Calculated properties

HCl-treated Al2O3(0001) (alpha phase, bare before treatment, 15.3 molecules adsorbed per nm²), 1.37 nm² cell by r²SCAN+rVV10 (remark: a rebuilt layer, which a real surface needn't reach; from a provisional projection) → mean Cl-Al ICOHP (added Cl bonded to 1 Al) -6.93 eV, mean Cl-Al bond order ICOBI (added Cl bonded to 1 Al) 0.79
RuAl(110) slab, initially bare, with Cl surface coverage of 16.0 atoms per square nanometre, 1.00 nm² cell by r²SCAN+rVV10 (remark: a rebuilt layer, which a real surface needn't reach; from a provisional projection; r2SCAN+rVV10's magnetism here may be an artefact) → mean Cl-Al ICOHP (added Cl bonded to 1 Al) -7.00 eV, mean Cl-Al bond order ICOBI (added Cl bonded to 1 Al) 0.87
initially bare AlN(10-10), after adsorbing 1.1 HCl per nm², 0.93 nm² cell by r²SCAN+rVV10 (remark: from a provisional projection) → mean Cl-Al ICOHP (added Cl bonded to 1 Al) -7.20 eV, mean Cl-Al bond order ICOBI (added Cl bonded to 1 Al) 0.83